Calculated properties

Hf₂PdGa (Amm2, orthorhombic) was studied in DFT-r2SCAN, where its real permittivity ε′ at 633 nm equals 0.48 and its ε″(633 nm) equals 18.

Within DFT-r2SCAN, Ca₂ZrTaN₄ (P2/m, monoclinic) is found to have a real permittivity ε′ at 633 nm of 3.5 and an ε″(633 nm) of 0.66.

Within DFT-r2SCAN, ZnGaAl₂ (P6₃/mmc, hexagonal) is found to have a real permittivity ε′ at 633 nm of -56 and an ε″(633 nm) of 26.

Within DFT-r2SCAN, SrNiIrP2 (I-4m2) is found to have a real permittivity ε′ at 633 nm of -3.0 and an ε″(633 nm) of 7.4.

Within r2SCAN+rVV10, BaAg2BiP (P4/nmm) is found to have a real permittivity ε′ at 633 nm of 8.5 and an ε″(633 nm) of 6.2.

Ra₅HO₄ (C2/m, monoclinic) was studied in DFT-r2SCAN, where its real permittivity ε′ at 633 nm equals 1.8 and its ε″(633 nm) equals 0.26.

Au₂Zn₈Ga (C2/m, monoclinic) was studied in DFT-r2SCAN, where its real permittivity ε′ at 633 nm equals -29 and its ε″(633 nm) equals 21.

Within DFT-r2SCAN, Ta₃V₈Ir (R3m, rhombohedral) is found to have a real permittivity ε′ at 633 nm of 0.54 and an ε″(633 nm) of 36.

BaNiZn (Pnma, orthorhombic) was studied in DFT-r2SCAN, where its real permittivity ε′ at 633 nm equals -4.0 and its ε″(633 nm) equals 13.

Within DFT-r2SCAN, Ca₆Zn₅Si (Cmmm, orthorhombic) is found to have a real permittivity ε′ at 633 nm of -6.0 and an ε″(633 nm) of 9.8.

Within DFT-r2SCAN, Ti₈Pt₃Ag (P4/mmm, tetragonal) is found to have a real permittivity ε′ at 633 nm of -4.8 and an ε″(633 nm) of 32.

Within DFT-r2SCAN, YHfCo₄ (F4̄3m, cubic) is found to have a real permittivity ε′ at 633 nm of 0.07 and an ε″(633 nm) of 34.